Calculated properties

r2SCAN+rVV10 run on perovskite BaTiO3 with 2 Er for Ti and 1 O vacancy in 8 formula units, lowest arrangement found, stress-free, space group P1 (remark: not checked against measurements; 4f levels left out) finished: share of O in the valence band edge = 0.99, share of Ti in the conduction band edge = 0.73, share of O in the conduction band edge = 0.20, share of Ba in the conduction band edge = 0.05
r2SCAN+rVV10//rev-vdW-DF2 run on 5 Mo(CO)6 (g) + 6 SiH2I2 (g) → Mo5Si3 (s) + 3 SiI4 (g) + 30 CO (g) + 6 H2 (g) (remark: this method missed its lab check, putting depositions too far uphill) finished: electronic reaction energy = 22.63 eV, reaction free energy with each gas at 1 bar (200 °C) = 2.79 eV, reaction free energy with each gas at 1 bar (300 °C) = -0.96 eV, reaction free energy with each gas at 1 bar (400 °C) = -4.67 eV
CCSD(T) with measured sublimation enthalpies run on the reaction W(CO)6(g) + 6 HCOOH(g) → W(s) + 6 CO2(g) + 6 CO(g) + 6 H2(g) finished: reaction enthalpy at 298 K = 1.93 eV
HSE06 on r2SCAN geometries run on BAs (F-43m) with C on 3.12% of the As sites (1.1×10²¹ cm⁻³), periodic array of neutral dopants, at the undoped r2SCAN lattice, no spin-orbit coupling (remark: this method missed its lab check) finished: theoretical change in the band gap on doping (between the host-like band edges) = -0.039 eV
r2SCAN with semicore states run on a-In-Ga-O (cation ratio In:Ga = 1:5), O atom (bonded to 3 Ga at 1.83 to 1.94 Å), non-defective cell, melt-quench realization 6 (remark: such values missed their lab check; a learned potential made the glass) finished: quadrupole coupling C_Q of ¹⁷O = 5.65 MHz
DD-PBE0 on HSE06 geometries run on diamond (C), complex formed by a native C interstitial and a Ge substitutional, charge +1, spin 1/2, about C1 symmetry, nucleus: C with 3 C at 1.52 Å and 1 Ge at 1.81 Å, 4.12 Å from the atom with the most spin finished: isotropic ¹³C hyperfine coupling a = 15.0 MHz, axial ¹³C hyperfine coupling b (A∥ = a + 2b) = 3.23 MHz, net spin on the atom (in its Voronoi cell) = 0.024 electrons
r2SCAN+rVV10 run on sulfur vacancy with an added nitrogen atom near the interface of amorphous HfO2 deposited on monolayer WS2, 1.5 Å inside the WS2 monolayer, measured from interface 1 (remark: one site in one model; shallow levels aren't counted) finished: stable charge with the Fermi level at the VBM of monolayer WS2 = 0.00 e, stable charge with the Fermi level at the CBM of monolayer WS2 = -1 e
ωB97X-D3(BJ) run on gas-phase ligand exchange RuOF4 + (CH3)3CNH2 → RuO((CH3)3CNH)F3 + HF finished: activation entropy at 298 K and 1 bar (from separated reactants, singlet path) = -182.1 J/(mol K), zero-point contribution to the activation enthalpy (from separated reactants, singlet path) = -4.4 kJ/mol
LAK ΔSCF on r2SCAN geometries run on amorphous HfO2 between TaN(001) electrodes with 4.8 more O per nm², O atom (bonded to 1 Al at 1.78 Å and 2 Hf at 2.03 to 2.15 Å; bonded to the added Al; 1.7 Å into the amorphous HfO2 from the electrode's outer plane) at Al on Ta's site (in the electrode's outer plane) in a stack (remark: atoms' shifts narrowly missed their lab check; one small model of the interface; the stack has a lower, rebuilt form; the oxide's binding energies are probably too high) finished: core-level O 1s binding energy (from the Fermi level, calibrated to one measured line) = 531.13 eV
LAK on r2SCAN geometries run on heavily rhenium-doped β-Ga2O3 (C2/m) with dopants occupying 4.17% of the gallium sites (1.6×10²¹ atoms/cm³), neutral dopants periodically arranged on Cs sites with 6-fold oxygen coordination, undoped lattice constants from r2SCAN, SOC omitted (remark: not checked against measurements; dopant states pin the Fermi level, so the carrier count is an estimate) finished: Fermi level above the conduction band edge (undoped host with as many electrons in rigid bands) = 0.534 eV, density of states at the Fermi level (undoped host with as many electrons in rigid bands) = 9.6e+20 per eV per cm³
PBEsol run on antipolar orthorhombic (Pbca) ZrO2 with Se on 3.12% of the anion sites, unstrained Zr32O62Se2 supercell (remark: not checked against measurements) finished: shortest edge of the pseudocubic cell = 5.068 Å, middle edge of the pseudocubic cell = 5.101 Å, longest edge of the pseudocubic cell = 5.291 Å
PBEsol ΔSCF on HSE06 geometries run on m-HfO2(001) on a-SiO2, Hf atom (bonded to 6 O at 2.05 to 2.32 Å and 1 Si at 2.82 Å; 1.9 Å from the defect's centre; 1.0 Å into the monoclinic HfO2 from the interface) at an O vacancy (charge 0; 0.6 Å into the amorphous SiO2 from the interface) in a stack (remark: atoms' shifts narrowly missed their lab check; one small model of the interface; the frozen core made Hf's shifts 21% too large in test molecules) finished: core-level Hf 4f binding-energy shift (relative to the same atom without the defect) = -0.02 eV, initial-state part of the Hf 4f shift (relative to the same atom without the defect) = 0.28 eV, final-state (screening) part of the Hf 4f shift (relative to the same atom without the defect) = -0.30 eV
r2SCAN + T-matrix run on bixbyite In2O3, Sb atom occupying an In lattice site, indium site of S6 point symmetry, defect with charge +2 e (remark: not checked against measurements; the defect's scattering is probably a little low; a charged defect's resonance can depend on the cell's size) finished: lowest resonant phonon-scattering frequency (sharp or broad, from the scattering phase shifts) = 3.7 THz
r2SCAN+rVV10 on rescaled rev-vdW-DF2 geometries run on inward diffusion of B at the Ni/Si-terminated NiSi(111) surface, axes b < a < c, 1.3 B atoms/nm², from its most stable site up to 2.15 Å deep to that 2.15 to 4.3 Å deep (remark: not checked against measurements; the saddle leads to a state with a displaced host atom; not the effective barrier, as the route passes a lower minimum that would trap the atom) finished: energy of the saddle point relative to the starting site (without zero-point energy) = 1.22 eV
r2SCAN+rVV10 run on O3 adsorbed on GaAs(100)-(2×2), ending in As dimers with one H each, coverage 0.78 per nm², intact (remark: at best metastable, as a reacted form is lower in r2SCAN+rVV10; a bond of the surface opens) finished: net Bader charge on the adsorbate = -1.32 e, vacuum level shift on adsorption = 0.02 eV
optB88-vdW//rev-vdW-DF2 run on the reaction Rh(acac)3* → Rh(acac)2* + acac* on Rh(211) precovered with 11.2 B per nm², 1.78 nm² cell, acac: acetylacetonate (remark: the same calculation in rev-vdW-DF2 missed its lab check on clean surfaces' barriers; the surface itself rearranges; DFT didn't follow the whole path) finished: activation barrier from the adsorbed reactant = 1.21 eV